We ran r2SCAN+SOC on Pt3VSe2Te6 (P3m1) and found that its calculated band gap is 0.00 eV.

We ran GGA-PBEsol on Al2 Ba1 Rh1 (R-3m, rhombohedral) and found that its calculated band gap is 0.00 eV.

When Ag1 Cu2 (P4/nmm, tetragonal) (using the Cu2Sn cell parameters) is calculated with PBEsol+SOC, the calculated band gap is 0.00 eV.

We ran HSE06 on K6 O2 S1 (P-31m, trigonal) and found that its calculated band gap is 2.00 eV.

We ran HSE12 on Li1 Rh2 Zr1 (P4/mmm, tetragonal) (strained +3.6% in shear between [110] and [001]) and found that its calculated band gap is 0.00 eV.

When Bi1 Ca1 Se3 (C2/m, monoclinic) is calculated with HISS+SOC, the calculated band gap is 1.29 eV.

When Cu1 Rb1 Se1 (P-6m2, hexagonal) (using the KCuSe cell parameters) is calculated with HSE06, the calculated band gap is 1.47 eV.

When Ca1 Hf1 Sb1 (P4/nmm, tetragonal) is calculated with GGA-PBEsol, the calculated band gap is 0.00 eV.

We ran evGW@r2SCAN on In1 Sb1 Se3 (Cmc21, orthorhombic) (-1.5% uniaxial deformation along [100]) and found that its calculated band gap is 0.83 eV. In experiments on unstrained In1 Sb1 Se3 (α, orthorhombic), the band gap is 1.1 eV.

When Ag3 Al1 Sn2 Sr6 (C2, monoclinic) (+2% [001] uniaxial strain, lateral dimensions fixed) is calculated with HSE06, the calculated band gap is 0.00 eV.

When Hg1 Se1 (Pmmn, orthorhombic) is calculated with MS-PBEl, the calculated band gap is 0.00 eV. Experiment gives Hg1 Se1 (F-43m) a band gap of 0.0 eV (zero-gap material).

We ran vdW-DF3-opt1 on CsCu2BiCl6 (R-3) (-1% uniaxial strain along [0001]) and found that its calculated band gap is 2.02 eV.